DFT results

- cubic Y2O3 (space group Ia-3), Cu on Y's site, charge 0, spin 1, on the Y site with 6 O at a mean 2.28 Å, about S6 symmetry, nucleus: Cu with 6 O at 2.13 Å, part of the defect and with the most spin: DD-PBE0 on HSE06 geometries (remark: not checked against measurements) ⁶³Cu quadrupole coupling constant C_Q 8.01 MHz